According to transition-state theory on optB88-vdW//r²SCAN+rVV10, the reaction O-H* + Mo(MeCp)(CO)2(NO) → O-Mo(CO)2(NO)* + MeCpH (Mo(MeCp)(CO)2(NO) = dicarbonyl(methylcyclopentadienyl)(nitrosyl)molybdenum) on methylated a-SiO2 representing SiOCH, with surface densities of 2.8 nm⁻² for Si-CH3 and 1.4 nm⁻² for OH (1.45 nm² surface unit cell, gas-phase pressure of 10 Pa) (remark: r2SCAN+rVV10 missed its lab check on sticking probabilities; one patch of a glass that a learned potential made; the slab may have a lower form) has a log10 of the net rate per site in s⁻¹ at 150 °C, ignoring competing reactions of -6.6, a log10 of the net rate per site in s⁻¹ at 250 °C, ignoring competing reactions of -5.0, a log10 of the net rate per site in s⁻¹ at 350 °C, ignoring competing reactions of -4.3 and a log10 of the net rate per site in s⁻¹ at 450 °C, ignoring competing reactions of -4.0.